formula; symmetry; system; functional; calculated band-gap energy [eV]
BaCuAs; No. 109; (110) slab, film 9.4 angstroms in thickness; hybrid DFT (HSE06); 1.06
Cu2CoBr4; No. 121; (101) slab, film 14.8 angstroms in thickness; hybrid DFT (HSE06); 2.82
CoSn4; No. 142; -; r2SCAN+rVV10; 0.00
MnFe5Ni4; P4mm; (110) surface, 3.4 Å film; hybrid DFT (HSE06); 0.00